Computed values

When tetragonal Ag3Mn [P4/nmm, tetragonal] is calculated with r2SCAN, the shear modulus is 35 GPa and the Young's modulus is 93 GPa. When tetragonal CuK3O2 [P4_12_12, tetragonal] is calculated with r2SCAN+U, the shear modulus is 13 GPa and the Young's modulus is 35 GPa. We ran r2SCAN+rVV10 on orthorhombic GaK2NaSb2 [Ibam, orthorhombic] and found that its shear modulus is 12 GPa and its Young's modulus is 31 GPa. When orthorhombic Ca3Te4Y [Cmmm, orthorhombic] is calculated with r2SCAN+rVV10, the shear modulus is 30 GPa and the Young's modulus is 74 GPa. When monoclinic Na4NiO3 [Cc, monoclinic] is calculated with r2SCAN+U, the shear modulus is 20 GPa and the Young's modulus is 54 GPa. When monoclinic As2SeTe2 [P2_1/c, monoclinic] is calculated with r2SCAN+rVV10, the shear modulus is 11 GPa and the Young's modulus is 27 GPa. When rhombohedral CoFeLi2O4 [R-3m, rhombohedral] is calculated with r2SCAN+U, the shear modulus is 93 GPa and the Young's modulus is 230 GPa. When tetragonal AlTb2 [I4/mcm, tetragonal] is calculated with PBEsol, the shear modulus is 19 GPa and the Young's modulus is 50 GPa.